First-principles data

Within DFT-r2SCAN, Co$_{72}$Cr$_{5}$B$_{12}$P$_{11}$ glass (at.%) (remark: a learned potential made the glass) is found to have a mass density ρ$_{m}$ of 8.006 g/cc, a mean coordination number of 12.0, an average distance between bonded atoms of 2.436 Å and a formation energy per atom of -0.0367 eV/atom.
Within r2SCAN with HSE06's shift, amorphous Ta$_{2}$O$_{5}$–SrO–HfO$_{2}$ (22 mol% Ta$_{2}$O$_{5}$, 42.7 mol% SrO, 35.4 mol% HfO$_{2}$) (remark: a learned potential made the glass) is found to have a calculated Tauc gap of 5.24 eV and an index of refraction (n) for 633 nm light of 1.923.